Simulation summary

With r2SCAN+rVV10, we obtain for a shorted capacitor of wurtzite Al0.86B0.14N (0001) between Ta-ended TaN(111) electrodes (8 cation planes thick, ordered alloy with zigzag chains of the rarer cation, rock-salt TaN strained to fit the film, single domain, at the interface that the polarization points toward) (remark: not checked against measurements; an interface reacted; the film reconstructed here) a N$_{contacts}$/A for N(film)–Ta(electrode) of 5.4 per nm², a d$_{min}$(N_film–Ta_electrode) of 2.11 angstrom, an average N(film)–Ta(electrode) bond length of 2.14 angstrom, a N$_{contacts}$/A for Al(film)–Ta(electrode) of 25.1 per nm², a d$_{min}$(Al_film–Ta_electrode) of 2.65 angstrom and an average Al(film)–Ta(electrode) bond length of 2.98 angstrom.